| formula | symmetry | case | functional | remark | result |
|---|---|---|---|---|---|
| Pd2AgGa | - | thin film exposing the (110) face, around 8 Å in thickness | HSE06 hybrid DFT | doubtful | work function 4.56 eV |
| GaGeO3 | P-31m | - | HSE06 hybrid DFT | - | formation energy -1.75 eV per atom |